First-principles data

## BaMg(SeO4)2 (space group R-3)
r²SCAN results
atomic volume: 13.8 Å3/atom

## RbKVCl6 (space group C2)
r2SCAN+U+rVV10 results
atomic volume: 31.6 Å3/atom

## Ba₂MnInS₅ (space group Cmc2₁)
r2SCAN+rVV10 results
atomic volume: 25.0 Å3/atom

## TlMnGeSe₃ (space group P2₁/m)
r2SCAN+rVV10 results
atomic volume: 25.5 Å3/atom

## TiVRhAl (space group F4̄3m)
r²SCAN results
atomic volume: 14.5 Å3/atom

## Mg₃NiPd₂ (space group P4/mmm)
r²SCAN results
atomic volume: 15.1 Å3/atom

## KEuHgBi (space group F4̄3m)
r2SCAN+rVV10 results
atomic volume: 32.1 Å3/atom

## Hf₃Ti₄ (space group P6₃/m)
r²SCAN results
atomic volume: 19.5 Å3/atom